{"formula": "rhombohedral Al1 Mn3 V4", "sg": "R3m", "case": "no spin", "xc": "r2SCAN", "bulk modulus [GPa]": 225}
{"formula": "HfTi2N3", "sg": "P-3m1", "xc": "r2SCAN", "bulk modulus [GPa]": 277}
{"formula": "monoclinic Co2 Cs2 Pt1 Te6", "sg": "P21/c", "xc": "PBEsol", "bulk modulus [GPa]": 34}
{"formula": "Tl2ZrTa2WO11", "sg": "P-1", "xc": "r2SCAN", "bulk modulus [GPa]": 169}